First-principles data

HSE06-D3(BJ)//r2SCAN+rVV10 predicts that the reaction O-H* + Ru(EtCp)2 → O-Ru(EtCp)* + EtCpH (Ru(EtCp)2 = bis(ethylcyclopentadienyl)ruthenium) on aminated m-HfO2(001) with 3.8 bridging NH2/nm² and 3.8 bridging OH/nm² (slab cell with a surface area of 1.06 nm²) (remark: not checked against measurements; the slab has a lower form) has a ΔEr for forming the adsorbed products from the non-interacting reactants of 0.61 eV, a reaction energy to the fully separated products, referenced to the separated reactants of 1.44 eV and a gaseous product desorption energy of 0.83 eV.